According to the RPA on a reaction (on r2SCAN's orbitals), Cd$_2$I$_2$Se (space group I-4m2) has a RPA reaction energy for release of solid iodine of 1.05 eV per I atom.

At the the RPA on a reaction (on r2SCAN's orbitals, with some energies from r2SCAN+rVV10) level, I$_6$K$_2$Sn (space group I4/m) (remark: with the correction of another form of a product) shows a RPA reaction energy for release of solid iodine of 0.20 eV per I atom.